Simulation summary

formula & symmetry & system & method & result \\
\hline
Li$_{2}$WOF$_{5}$ & Cm, #8 & - & MVS & density of states within about 0.2 eV of the Fermi level 0.592 states/eV per atom \\
Cd4SnS5 & I4/mmm & - & rev-vdW-DF2 & density of states within about 0.2 eV of the Fermi level 0.110 states/eV per atom \\
ScZrW$_{4}$ & F$\bar{4}$3m, #216 & (111) plane strained biaxially by -1.5% & PBEsol & density of states within about 0.2 eV of the Fermi level 0.652 states/eV per atom; energy relative to the unstrained cell 9.355 meV/atom; mean in-plane stress, positive in tension -5.649 GPa \\
LaNi$_{2}$Ga$_{2}$ & I4/mmm, #139 & - & PBEsol+SOC & density of states within about 0.2 eV of the Fermi level 0.856 states/eV per atom \\
TiPt$_{3}$ & I4/mmm, #139 & in the TiAl$_{3}$ lattice & PBEsol & density of states within about 0.2 eV of the Fermi level 0.663 states/eV per atom; mean Fermi velocity 3.329 10⁵ m/s; Drude plasma energy (mean over directions) 4.242 eV; Drude plasma energy (in the basal plane) 4.081 eV; Drude plasma energy (along c) 4.548 eV; resistivity times mean free path, ρλ (mean over directions) 13.12 10⁻¹⁶ Ω m² \\
ZrVNb$_{2}$N$_{4}$ & P3m1, #156 & - & OFR2 & density of states within about 0.2 eV of the Fermi level 0.267 states/eV per atom \\
CeSH & P6$_{3}$/mmc, #194 & - & WC & density of states within about 0.2 eV of the Fermi level 1.966 states/eV per atom; spin polarisation near the Fermi level 86.92 %; largest spin moment on one atom 0.832 μB \\
Cu$_{3}$In & Pm$\bar{3}$m, #221 & - & mBEEF & density of states within about 0.2 eV of the Fermi level 0.277 states/eV per atom; mean Fermi velocity 11.83 10⁵ m/s \\